Calculations on FeIr₄In₃ in P4/mmm with r2SCAN meta-GGA yield a formation energy of -0.11 eV per atom.

With TASK, we obtain for BaLuTe₂F in P4/mmm a mean electron effective mass of 0.29 electron masses.

With revPBE0, we obtain for CuGe₂O₅ in P1̄ a net magnetic moment of 0.12 μB per atom.

With r²SCAN+SOC, we obtain for Zr10CrW in P-1 a density of states within about 0.4 eV of the Fermi level of 1.276 states/eV per atom.

With DFT-LDA, we obtain for copper germanium sulfide in Cm (Imm2 ordering) a volume of 17.5 Å³ per atom.

Calculations on FeCu₂Al₄ in R3̄m (R3̄m atomic arrangement with 50% mixed pairs) with r2SCAN meta-GGA yield a density of 5.098 g/cm³, a mean distance to the nearest neighbour of 2.433 Å, a lattice constant a of 4.092 Å and a lattice constant c of 39.21 Å.

With rVV10, we obtain for Nb₂Sn₃S₁₀ in C2/m (+1.5% [010]/[100] shear strain) a hole mass (harmonic mean over directions) of 1.473 m_e, an energy relative to the unstrained cell of -1.792 meV/atom and a shear stress of 0.411 GPa.

Calculations on rhombohedral sulfur in R3̄ (at p = 1.5 GPa) with HLE17 yield a mean electron effective mass of 1.24 electron masses.

With DFT (PBEsol), we obtain for IrCo2CuGa4 in R-3m a calculated band gap of 0.00 eV.

With HSE06+D3, we obtain for C8H26Al2N4 in P-1 (+2% biaxial strain in the (001) plane, other dimensions held) a mean distance to the nearest neighbour of 1.180 Å, a shortest distance from C to its first shell of neighbours of 1.091 Å and a longest distance from C to its first shell of neighbours of 1.102 Å.

With WC, we obtain for hafnium oxide in Pa3̄ a mean electron effective mass of 0.65 electron masses.

Calculations on V2MoO6 in P-31m (on the lattice of Ta2MoO6) with vdW-DF2 yield a net magnetic moment of 0.44 μB per atom.

Calculations on In₅Ga₂As₂Sb₅ in R3m (at p = 2 GPa) with PET-OMat-S (machine-learned potential) yield a volume of 31.3 Å³ per atom.

Calculations on Mg2MnWO6 in P21/c (spins ferromagnetic) with GAM yield a volume of 11.2 Å³ per atom.

With HSE06 hybrid DFT, we obtain for V₂GaS₄ in I4₁/amd a largest spin moment on one atom of 2.069 μB.

With DFT (PBEsol), we obtain for Li2O in Pnma (-0.75% uniaxial strain along [001]) a hole mass (harmonic mean over directions) of 1.503 m_e, an energy relative to the unstrained cell of 0.346 meV/atom and a uniaxial stress, positive in tension of -0.997 GPa.